Simulation summary

[r2SCAN+rVV10] isolated Mo adatom on Cu(100) with 25% Ta in the top layer (remark: a lower site may have been missed; the added element's arrangement is assumed): distance to the nearest Cu atom (at the easiest hop's saddle) = 2.39 Å, height above the clean surface's outermost atom (at the easiest hop's saddle) = 1.34 Å, Bader charge (at the easiest hop's saddle) = -0.17 e, magnitude of its Hirshfeld spin moment (at the easiest hop's saddle) = 0.00 μB